{"compound": "α-quartz SiO2(0001) slab with geminal silanols at 9.7 per nm²", "system": "band of the symmetric C-H stretch of CH3 bonded to Si (3 modes per cell) at the reacting site after the step O-H* + SiMe3(NMe2) → O-SiMe3* + HNMe2, cell area 1.4 nm²", "method": "rev-vdW-DF2", "remark": "not checked against measurements; the product may have lower forms", "infrared intensity (per cell, field normal to the surface) [km/mol]": 3.3}
{"compound": "H-terminated Si(100)-(2×1) (one H per dimer atom)", "system": "band of the bend of SiH bonded to three Si (6 modes per cell) at the reacting site after the step Si-H* + Hf(OMe)4 → Si-Hf(OMe)3* + MeOH, cell area 1.2 nm²", "method": "PBEsol", "remark": "not checked against measurements; the product may have lower forms", "infrared intensity (per cell, field normal to the surface) [km/mol]": 1.1}
{"compound": "amorphous Si3N4 with 4.3 NH2 and 4.3 NH per nm²", "system": "band of the symmetric N-H stretch of hydrogen-bonded NH2 bonded to Si (one mode per cell) at the reacting site before the step N-H* + Hf(NMe2)4 → N-Hf(NMe2)3* + HNMe2, 1.2 nm² cell", "method": "PBEsol", "remark": "not checked against measurements; one small patch, and a learned potential made the glass; rough, from few k-points", "infrared intensity (per cell, summed over both in-plane directions) [km/mol]": 270}
{"compound": "Ru(0001), with a quarter layer of O in hcp hollows (2×2)", "system": "band of the symmetric C-H stretch of CH3 bonded to O (one mode per cell) at the reacting site after the step MeOH → OMe* + H* (MeOH dissociates at a bond to H), 1.0 nm² cell", "method": "rev-vdW-DF2", "remark": "not checked against measurements; the product may have lower forms", "infrared intensity (per cell, field normal to the surface) [km/mol]": 15}